Calculated properties

crystal, space group, case, functional, remark, result
Sr2ZrSnO6, I4/m, -, MACE-MPA-0 (machine-learned potential), -, formation energy -2.90 eV per atom
TiHfC₂(110), P4/mmm, 4.5 Å thick film, PBEsol, -, surface energy per unit area 1.95 J/m²
In5AlP6, P-4m2, "Te substituting for P (site 2 of 3), 1 in 12", PBE, -, energy of substitution 0.93 eV
bct Sn, I4/mmm, "As substituting for Sn, 1 in 32", PBE, -, density of states N(E) averaged over approximately EF ± 0.4 eV 0.485 states/eV per atom
FePtGa2, P4/mmm, -, SevenNet-0 (machine-learned potential), without LO-TO splitting, highest Γ-point phonon frequency 217 cm^-1
Bi₂AgNaO₆, R3, -, SevenNet-l3i5 (machine-learned potential), -, bulk modulus B 60 GPa
YLaO₃, P3̄m1, -, HSE06@PBE, -, calculated band gap 5.67 eV
NbYO₄(001), P2/c, 10.5 Å thick film, r²SCAN, -, avg. NN distance rNN 1.944 Å; slab thickness between the outermost nuclei 9.943 Å; min. internuclear distance 1.831 Å
FeNi₃, I4/mmm, "Au(Ni) (site 1 of 2), 1/24 substitution", PBEsol, -, density of states N(E) averaged over approximately EF ± 0.4 eV 0.961 states/eV per atom; DOS spin polarization near EF -54.48 %; total spin magnetic moment of the cell 35.79 μB; largest local spin magnetic moment μ_spin 2.768 μB
W₃Ge₂Si₄, C2/m, "Al(Si) (next to 2 Ge, 3 Si and 5 W), 1/12 substitution", PBE, -, density of states N(E) averaged over approximately EF ± 0.4 eV 0.210 states/eV per atom
silver subfluoride (Ag₂F), P3̄m1, "(101̄0) slab, 10.2 Å thick film", PBE, -, density of states N(E) averaged over approximately EF ± 0.2 eV 0.100 states/eV per atom
Sc3InAlN5, Imm2, "(010) surface, 6.7 Å film", revTPSS, -, ionization energy 3.88 eV
NbTiGe₂, Cmmm, -, PET-OMAD-S (machine-learned potential), -, shear modulus (VRH average) 43.19 GPa; aggregate Young's modulus Y (VRH) 117.2 GPa; νH 0.357; longitudinal wave speed cL in a polycrystal 5.133 km s⁻¹; isotropic aggregate VS 2.422 km s⁻¹; Debye temperature (elastic) 321.2 K
MoReNi4, C2/m, "(100) surface, 11.5 Å film", PBEsol, doubtful: it includes the strain energy of another functional's geometry, surface energy per unit area 3.24 J/m²
IrVWHfO₈, Pmmm, -, r2SCAN+rVV10, -, density of states N(E) averaged over approximately EF ± 0.4 eV 0.513 states/eV per atom; DOS spin polarization near EF -2.70 %; largest local spin magnetic moment μ_spin 0.296 μB
MgCd, P3m1, "In substituting for Cd (site 2 of 3), under +1.5% of biaxial strain in the (0001) plane, 16.7% In", PBE, -, density of states N(E) averaged over approximately EF ± 0.4 eV 0.392 states/eV per atom
BiSbTe₃, Cm, -, PBE+D3(BJ), -, length of lattice vector a 20.23 Å; lattice parameter b 4.328 Å; c-axis length 14.16 Å; theoretical density 7.275 g/cm³; avg. NN distance rNN 3.053 Å; β (conventional cell) 128.0 deg
Na2Ag2Sb4Se7S, Cm, -, BLYP, doubtful: it includes the strain energy of another functional's geometry, formation energy -0.33 eV per atom
SnZrTe₄, P3̄m1, -, PBE+D3(BJ), -, length of lattice vector a 3.999 Å; c-axis length 12.96 Å
Ga₂La, Cmmm, "neutral Oᵢ, (112̄0)-oriented, in-plane biaxial strain of -2.4%, supercell size 24 atoms", PBEsol, -, largest displacement of a host atom 0.394 Å
Sb₂S₃, R3̄m, "sheet, number of layers: 1", LDA, -, electron band mass 0.15 m_0
Ni₂LaGe₂, I4/mmm, "neutral V(La), supercell of 25 atoms", LDA, "doubtful: the average over energy may be far from the value at the Fermi level itself, and can even change the other way", density of states N(E) averaged over approximately EF ± 0.4 eV 0.749 states/eV per atom
CSi₇, Amm2, "neutral Si(C), supercell of 32 atoms, under silicon-rich conditions", PBE, doubtful: it includes the strain energy of another functional's geometry, ΔEf 0.20 eV
NiSi2, Fm-3m, "(111) surface, 15.5 Å film", PBE, doubtful: it includes the strain energy of another functional's geometry, surface energy per unit area 1.02 J/m²